Simulation summary

At the RPBE level, F on S's site next to interstitial H in 2H-MoS2 [P63/mmc] (2H polytype, at the measured lattice, charge 0, Cs symmetry) shows a bond length H-Mo (at the defect) of 1.652 Å and a bond length F-H (at the defect) of 1.716 Å.